First-principles data

When AgCuIn2Te4 (I-4) (at 4 GPa) is calculated with HSE06 hybrid DFT, the calculated E_gap is 1.19 eV.
When CsK2Br3 (Immm) is calculated with DD-r2SCANH, the calculated E_gap is 7.46 eV.
We ran HSE06 hybrid DFT on TiAuIn2 (P4/mmm) (-2.4% [001] uniaxial strain) and found that its calculated E_gap is 0.00 eV.
When ScZrSnN (P63mc) is calculated with DFT (PBEsol), the calculated E_gap is 0.00 eV.
We ran rVV10 on Hg3ZnSe2Te2 (R3m) and found that its calculated E_gap is 0.00 eV.
When AgGa2AsSe2 (I-4m2) is calculated with LC-ωPBE, the calculated E_gap is 5.48 eV.
We ran LDA (VWN) on CsRbAu2H6 (I-4m2) and found that its calculated E_gap is 2.52 eV.
We ran DD-r2SCANH on KB2SbO6 (R-3) and found that its calculated E_gap is 7.78 eV.
When LuPd (Cmcm) (in the YPd lattice) is calculated with HSE06 hybrid DFT, the calculated E_gap is 0.00 eV.
We ran HSE06 hybrid DFT on KRb2Cu3P2 (R-3m) and found that its calculated E_gap is 2.09 eV.
When Pt5Pb3 (Cmmm) is calculated with DFT-LDA, the calculated E_gap is 0.00 eV.
When MgIn2SnO6 (P-3m1) is calculated with HSE06+D3(BJ), the calculated E_gap is 1.44 eV.
We ran HSE06 hybrid DFT on Ca2ScNbO6 (Fm-3m) and found that its calculated E_gap is 4.29 eV.
When YCd2PO6 (R-3) is calculated with DFT (PBEsol), the calculated E_gap is 2.03 eV.
We ran HISS on Ca2InGaP2 (P4mm) (at 3 GPa) and found that its calculated E_gap is 0.00 eV.
When W7Ir (Pm-3) is calculated with DFT-LDA, the calculated E_gap is 0.00 eV.
We ran HSE06 hybrid DFT on spinel cadmium aluminate (+1.5% shear deformation between [110] and [001]) and found that its calculated E_gap is 4.42 eV.
We ran DD-RSH-CAM on CdSnGe2O6 (R3) and found that its calculated E_gap is 3.25 eV.
We ran GLLB-SC on Cs2KZrOH5 (I4mm) (+1% [100] uniaxial strain, lateral dimensions fixed) and found that its calculated E_gap is 4.67 eV.
When Ca2MgZnGa4Al2 (C222) is calculated with HSE06 hybrid DFT, the calculated E_gap is 0.00 eV.
When TiSi3C4 (P3m1) (+2.4% [0001] uniaxial strain) is calculated with DD-RSH-CAM, the calculated E_gap is 1.44 eV.
When Sc2SeTe (P6_3/mmc) is calculated with r2SCAN+rVV10, the calculated E_gap is 0.00 eV.
We ran HSEsol+SOC on Cu2AlGaSe2Te2 (C2) and found that its calculated E_gap is 1.36 eV.
We ran HSE06 hybrid DFT on Sn7Ge (Cm) (P = 2 GPa) and found that its calculated E_gap is 0.00 eV.
When MgZrN2 (I4_1/amd) (ε_biax = -1% in the (001) plane) is calculated with DFT-LDA, the calculated E_gap is 0.49 eV.
When AuCuIn4 (I422) is calculated with r2SCAN+rVV10, the calculated E_gap is 0.00 eV.
When half-Heusler MgPtSb (F-43m) is calculated with PBEsol+SOC, the calculated E_gap is 0.00 eV.
We ran DFT-LDA on SnGe3C2 (Cm) (P = 2 GPa) and found that its calculated E_gap is 0.00 eV.
When cubic barium zirconate is calculated with LDA (VWN), the calculated E_gap is 3.11 eV. In experiments on BaZrO3 (Pm-3m), the band gap is 5.33 eV (cubic perovskite).
We ran LDA (VWN) on Al2PSb (R3m) and found that its calculated E_gap is 0.38 eV.
We ran HSE06 hybrid DFT on LaRhNiP2 (I-4m2) and found that its calculated E_gap is 0.00 eV.
We ran MS0 on Ni2In3 (P-3m1) (ε_biax = +2% in the (11-20) plane) and found that its calculated E_gap is 0.00 eV.